DFT results

crystal, space group, theory, remark, result
Ga2Al2P3As, "R3m, #160", DFT-PBEsol, without LO-TO splitting, top zone-centre optical mode 451 cm⁻¹
Mg6In2C, P4/mmm, MACE-MPA-0 (machine-learned potential), -, V/N 20.2 Å³/atom